The (100) surface of ordered In<sub>0.2</sub>Al<sub>0.8</sub>Sb (I-4m2) (8.8 Å film) was studied in HISS+SOC, where its calculated minimum direct band gap equals 1.783 eV.